First-principles data

formula & symmetry & system & functional & remark & result \\
\hline
tetragonal CaTiO$_{3}$ & I4/mcm & - & r2SCAN+D3(BJ) & doubtful & conduction-band effective mass 0.83 m0 \\
trigonal HfWSi$_{2}$C$_{4}$ & P3m1 & ordered P3m1 structure with 20% unlike-atom pairs & DFT-r2SCAN & - & lattice parameter along the a axis 3.208 Å; lattice constant c 11.02 Å; density 7.883 g/cm3; average distance from each atom to its closest neighbor 1.954 Å \\
monoclinic Pd$_{6}$Au$_{5}$In & P2/m & - & DFT-PBEsol & without LO-TO splitting & maximum zone-center phonon frequency (no LO-TO splitting) 195 cm⁻¹ \\
orthorhombic SnPtSe$_{4}$ & Imma & - & DFT-PBEsol & doubtful: the gap is so narrow that the bands may be inverted & hole effective mass m$_{h}$* harmonically averaged over directions 0.481 m0 \\
hexagonal Pt$_{5}$Cu & P-6m2 & - & DFT-r2SCAN & - & formation energy from the elements -0.02 eV/atom \\
monoclinic C$_{6}$H$_{6}$Se$_{6}$ & P2$_{1}$/c & - & HSE06+D3(BJ) & - & computed E$_{g}$ 2.91 eV \\
rhombohedral CrRuIrGa & R3m & +2% axial strain in the [1-100] direction & DFT-PBEsol & - & atomic volume 13.4 Å³ per atom \\
rhombohedral CdFe$_{3}$O$_{4}$ & R-3m & - & LDA+U & - & computed E$_{g}$ 0.00 eV \\
triclinic ordered Mg$_{1.5}$Zn$_{0.5}$AlPN$_{4}$ & P1 & - & DFT-PBEsol & without LO-TO splitting & maximum zone-center phonon frequency (no LO-TO splitting) 936 cm⁻¹ \\
orthorhombic Pb$_{3}$SiSe & Imma & - & DFT-HSE06 & - & computed E$_{g}$ 0.00 eV \\
orthorhombic ordered In$_{0.5}$Al$_{0.5}$P$_{0.5}$Sb$_{0.5}$ & P222$_{1}$ & - & DFT-HSE06 & - & computed E$_{g}$ 0.93 eV \\
trigonal Cu$_{2}$Al$_{3}$ & P-3m1 & ε = +2.4% along [1-100], all other strain components zero & SCAN & - & computed E$_{g}$ 0.00 eV \\